Q: What does rVV10 give for InSnSe3 (P-31m)?
A: The electronic density of states near the Fermi level (within about 0.2 eV) is 0.085 states/eV per atom, the shear modulus (VRH average) is 10.17 GPa, the polycrystalline Young's modulus (Hill) is 27.40 GPa, the C11 is 76.13 GPa, the C12 is 28.79 GPa and the C13 is 13.20 GPa.

Q: What does PET-OMAD-S+D3(BJ) (machine-learned potential) give for C2ClNO (P-1, no. 2) (pressure: 6 GPa)?
A: The lowest zone-centre optic mode frequency (negative when imaginary) is 112.7 cm⁻¹.